Computed values

| Crystal | Space group | Functional | Atomic volume [Å3/atom] |
|---|---|---|---|
| La2AlGaO6 | R-3 | PBE+D3 | 12 |